Pb2Mn3O8 (space group No. 12) by r2SCAN+U+rVV10 → density 6.96 g/cm³, energy above competing phases -3 meV/atom
Ga2AlN3 (space group Imm2), (132) surface by r2SCAN → surface energy 2.2 J/m²
In4Sn3O12 (space group P-1), interstitial H by the study of a defect (r2SCAN, against HSE06's band edges) → defect's formation energy in mid-gap, under the growth that favours it -0.60 eV
BiCrO3 (space group Pnma) by r2SCAN → formation energy -1.8 eV per atom